First-principles data

crystal	space group	functional	result
orthorhombic Fe-Rh-Al compound FeRh6Al5	Cmmm, #65	r2SCAN meta-GGA	iron electric field gradient (V_zz) 0.56 ×10²¹ V/m²; EFG asymmetry (Fe) 0.01
monoclinic C10H4Br2N4S4	P21/c, #14	r2SCAN+rVV10	bromine electric field gradient (V_zz) 78.6 ×10²¹ V/m²; EFG asymmetry (Br) 0.05; Br NQCC (absolute value) 587 MHz; highest NQR transition frequency for Br 294 MHz
monoclinic Fe-Ru-Al compound FeRuAl2	P2/m, #10	r2SCAN meta-GGA	iron electric field gradient (V_zz) 2.12 ×10²¹ V/m²; EFG asymmetry (Fe) 0.80; ruthenium electric field gradient (V_zz) 1.47 ×10²¹ V/m²; EFG asymmetry (Ru) 0.40; Ru NQCC (absolute value) 16.3 MHz; highest NQR transition frequency for Ru 4.75 MHz
orthorhombic Sc-Ni-In-Sn compound Sc2NiIn2Sn4	Cmmm, #65	r2SCAN meta-GGA	scandium electric field gradient (V_zz) -0.12 ×10²¹ V/m²; EFG asymmetry (Sc) 0.26; Sc NQCC (absolute value) 0.646 MHz; highest NQR transition frequency for Sc 0.137 MHz; nickel electric field gradient (V_zz) -0.56 ×10²¹ V/m²; EFG asymmetry (Ni) 0.32
monoclinic KGeI2Cl	P21/m, #11	r2SCAN+rVV10	chlorine electric field gradient (V_zz) 16.0 ×10²¹ V/m²; EFG asymmetry (Cl) 0.11; Cl NQCC (absolute value) 31.7 MHz; highest NQR transition frequency for Cl 15.9 MHz
monoclinic C4H8AgNO4S2	P21/c, #14	r2SCAN+rVV10	silver electric field gradient (V_zz) -10.9 ×10²¹ V/m²; EFG asymmetry (Ag) 0.54; nitrogen electric field gradient (V_zz) 0.41 ×10²¹ V/m²; EFG asymmetry (N) 0.72; N NQCC (absolute value) 0.203 MHz; highest NQR transition frequency for N 0.189 MHz
orthorhombic La-Ni-Zn-Al compound LaNiZn2Al	Imm2, #44	r2SCAN meta-GGA	lanthanum electric field gradient (V_zz) 8.22 ×10²¹ V/m²; EFG asymmetry (La) 0.13; La NQCC (absolute value) 40.9 MHz; highest NQR transition frequency for La 8.75 MHz; nickel electric field gradient (V_zz) 1.86 ×10²¹ V/m²; EFG asymmetry (Ni) 0.13
hexagonal Ti5BSb3	P63/mcm, #193	r2SCAN meta-GGA	boron electric field gradient (V_zz) 0.54 ×10²¹ V/m²; EFG asymmetry (B) 0.00; B NQCC (absolute value) 0.532 MHz; highest NQR transition frequency for B 0.266 MHz; antimony electric field gradient (V_zz) -16.0 ×10²¹ V/m²; EFG asymmetry (Sb) 0.59